Q: What does DFT (LDA) give for ordered SnSe$_{0.5}$S$_{0.5}$ [P4/mmm] (remark: doubtful: the cell and its end members may not have kept one structure)?
A: The ΔH$_{mix}$ relative to SnSe (Fm$\bar{3}$m) and SnS (Fm$\bar{3}$m) is 13.73 meV atom⁻¹.